gas-phase insertion reaction of GeH2 with Ta(CH3)3Cl2 giving Ta(GeH2Cl)(CH3)3Cl / ωB97X-D3(BJ) / first reactant's reacting Ta–Cl bond length: 2.33 Å / Mayer bond order in reactant 1 of the Ta–Cl bond involved in the reaction: 1.11 / q_Hirshfeld(Ta) in the first reactant: 0.68 e